Computed values

Q: What does r2SCANh give for Zn16TiGe8Si7N32 (P1)?
A: The theoretical band gap is 4.04 eV.

Task: estimate the r²SCAN result for the (001) surface plane of CaLaNi2 intermetallic (Amm2).
Answer: ΔE_O* (r2SCAN) -1.97 eV, ΔE_N* (r2SCAN) -1.39 eV and E_ads(N) − E_ads(O) (r2SCAN) 0.585 eV

Q: What does r²SCAN give for SrIr2Ga3 intermetallic (Cmcm)?
A: The total magnetic moment per atom is 0.00 μB per atom.

Task: estimate the r²SCAN result for the (0001) surface plane of Nb2VC2 (niobium vanadium carbide) (R-3m).
Answer: E_surf 2.43 J m⁻²

Q: What does r²SCAN give for CePd5As (cerium palladium arsenide) (P4/mmm)?
A: The total magnetic moment per atom is 0.00 μB per atom.

Q: What does r²SCAN give for Co3Ge2 (cobalt germanide) (R-3m)?
A: The mean atomic volume is 13.0 Å³/atom.

Task: estimate the r2SCAN+rVV10 result for Cd4ZnTe5 (cadmium zinc telluride) (R3m).
Answer: calculated density 5.75 g/cc, formation energy with respect to competing phases 13 meV per atom and crystal binding energy relative to isolated atoms 2.44 eV/atom

Q: What does r2SCANh give for Ag16Ga8B8SeS31 (P1)?
A: The total magnetic moment per atom is 0.00 μB per atom.

Q: What does r2SCAN+rVV10 give for the (331) surface plane of Hf2RuOs intermetallic (Fm-3m)?
A: The E_surf is 3.22 J m⁻².

Task: estimate the r2SCAN+rVV10 result for LiInSnO4 (lithium indium tin oxide) (P4_122).
Answer: shear modulus G 44 GPa and Young's modulus E 118 GPa

Task: estimate the r2SCAN+rVV10 result for SrGaSn (P63/mmc).
Answer: shear modulus G 32 GPa and Young's modulus E 77 GPa

Task: estimate the the study of adsorption in HSE06 (starting from r2SCAN's structures) result for the (0001) surface plane of ilmenite-type ZnTiO3 (R-3).
Answer: ΔE_ads(CO) at the HSE06 level -0.24 eV, ΔE_ads(H2O) at the HSE06 level -0.65 eV and E_ads(CO) − E_ads(H2O) (HSE06) 0.41 eV

Q: What does r²SCAN give for Bi4Ta2O11 (bismuth tantalum oxide) (P-1)?
A: The mh* along the lightest direction is 2.45 m_0, the mh* along the heaviest direction is 14.46 m_0, the density of states effective mass of holes mdh is 7.85 m_0, the energy separation to the next band at the valence band maximum is 0.22 eV, the closest approach in energy of the top valence band to the next lower band around the VBM is 0.01 eV and the abs(Ev↑ − Ev↓) is 0.00 eV.

Q: What does an optimally tuned hybrid (PBE-based, with a spin-orbit correction) give for GeSiO4 (I-4)?
A: The theoretical smallest vertical gap minus fundamental gap at the optimally tuned hybrid level is 0.09 eV.

Q: What does r²SCAN give for CuMnO3 (P-1)?
A: The calculated density is 5.74 g/cc, the formation energy with respect to competing phases is 11 meV per atom and the crystal binding energy relative to isolated atoms is 4.63 eV/atom.

Q: What does r²SCAN give for the (103) surface of BaYCuFeO5 (P4mm) (remark: may be polar)?
A: The E_surf is 1.06 J m⁻².